Calculated properties

r2SCAN run on Zr3NiPt2ZnIn2 (space group Amm2) finished: L* value = 79, CIE a* = -2, b* = 3, C* = 4
r2SCAN+rVV10 run on Cs5AsS4Cl2 (space group Amm2) finished: mh* along a = 2.0 m_e, effective mass of holes in the b direction = 12 m_e, effective hole mass along the crystallographic c axis = 24 m_e